[RPBE on rescaled r2SCAN geometries] Al3Sc in Pm-3m, free-standing 1.18 nm thick (111) film, 5 atomic layers, with 3.5 N atoms/nm² adsorbed in an ordered layer on the top face, 300 K, current along [1-21] (remark: not checked against measurements): ballistic conductance normalised to width = 4.55 G₀/nm, ballistic electrical conductance divided by cross-section area = 0.295 ×10¹⁵ S/m², bulk-normalized ballistic conductance per area = 0.531, (σ/τ)/(σ/τ)_bulk at equal constant τ = 0.247, ballistic conductance normalized to the clean-film value in the same crystallographic direction = 0.865